r²SCAN predicts that Ta₂Nb₃VN₆ (P3m1) (P3m1 ordered phase, 0% dissimilar pairs) has an average DOS within approximately ±0.4 eV of the Fermi level of 0.113 states/eV per atom and a relative energy taking the P3m1 atomic ordering with 10% unlike-species pairs as zero of 1.350 meV/atom. WC gives ZrTiNb4N6 (C2) (at 9 GPa) an average DOS within approximately ±0.4 eV of the Fermi level of 0.370 states/eV per atom. GGA-PBEsol predicts that Ta2Mo2GeSi7 (Imm2) has an average DOS within approximately ±0.4 eV of the Fermi level of 0.289 states/eV per atom. GGA-PBE gives Hf₅Ga₃ (P6₃/mcm) ((0001) biaxial strain, ε = -2.4%) an average DOS within approximately ±0.4 eV of the Fermi level of 0.649 states/eV per atom. GGA-PBEsol gives RuCoNiPdSi₈ (R3m) an average DOS within approximately ±0.4 eV of the Fermi level of 0.295 states/eV per atom. GGA-PBEsol predicts that Sr₂HfRuO₆ (P4/mbm) has an average DOS within approximately ±0.4 eV of the Fermi level of 0.283 states/eV per atom, a near-EF spin polarization of -35.26 % and a maximum local spin moment of 1.029 μB. GGA-PBEsol gives IrPt (R-3m) (at the lattice parameters of IrCo) an average DOS within approximately ±0.4 eV of the Fermi level of 0.920 states/eV per atom. GGA-PBEsol gives TiMoN₂ (P-3m1) an average DOS within approximately ±0.4 eV of the Fermi level of 0.359 states/eV per atom. vdW-DF predicts that NbWMo₂S₈ (Imm2) ((010) biaxial strain, ε = +0.5%) has an average DOS within approximately ±0.4 eV of the Fermi level of 0.240 states/eV per atom, a strain energy of 0.729 meV/atom and an avg. in-plane stress (+ = tension) of 1.138 GPa. GGA-PBE gives WIr₃O₈ (R-3) ((0001) biaxial strain, ε = -1.2%) an average DOS within approximately ±0.4 eV of the Fermi level of 0.324 states/eV per atom. GGA-PBE predicts that TiNb₃C₂N₂ (P3m1) ((0001) biaxial strain, ε = +0.5%) has an average DOS within approximately ±0.4 eV of the Fermi level of 0.533 states/eV per atom, a strain energy of 1.029 meV/atom and an avg. in-plane stress (+ = tension) of 3.091 GPa. GGA-PBE predicts that Co₂RuO₄ (Imma) (+2% strain along the [010] axis, no transverse cell relaxation) has an average DOS within approximately ±0.4 eV of the Fermi level of 0.557 states/eV per atom, a near-EF spin polarization of -12.73 %, a maximum local spin moment of 2.167 μB, a strain energy of 3.670 meV/atom and a uniaxial stress σ (positive in tension) of 5.698 GPa.